Computed values

| Formula | Case | Functional | Remark | Result |
|---|---|---|---|---|
| bare monoclinic ZrO2(-111) | C atom (bonded to 3 F and C; one of 2 alike) of intact adsorbed hexafluoroacetylacetone (enol), coverage 0.75 per nm² | HSE06 ΔSCF on r²SCAN+rVV10 geometries | its lab check passed, but had no case like this; at best metastable, as a reacted form is lower | binding energy E_b of the carbon 1s level with respect to the vacuum level of the surface without adsorbates (calibrated to one measured line) 297.55 eV |
| gaseous W(OH)2⁻ | quartet, anion of: dihydroxotungsten | B2GP-PLYP-D3(BJ)//ωB97X-D3(BJ) | the doublet is spin-contaminated, so the true gap may differ much | change in electronic energy from quartet to doublet 0.39 eV |
| amorphous-phase InGaZnO4 | O atom (neighbours Ga at 1.86 Å (which has 5 O), Zn at 1.93 Å (4 O), Zn at 1.98 Å (5 O)), defect-free, melt-quenched sample 6, broadened by 1 eV, energy scale aligned to the experimental peak of ZnO | r²SCAN with half a core hole | such values missed their lab check; a learned potential made the glass | onset energy of the oxygen K-edge NEXAFS spectrum at the 0.25 Mb level 531.80 eV; O K-edge XAS centroid (528–548 eV) 538.84 eV; 1st peak energy in O K-XANES (of 3 peaks) 534.4 eV; O K-edge NEXAFS peak energy (2nd peak out of 3) 540.1 eV; energy of the 3rd of 3 absorption maxima at the oxygen K edge 545.4 eV |
| decomposition of adsorbed SiH2OH to adsorbed SiH2 and adsorbed OH on the Ru(10-15) surface | - | rev-vdW-DF2 | not checked against measurements; a bond is so stretched that an adsorbate may be little more than its pieces | ΔE_rxn (species adsorbed separately) -0.06 eV |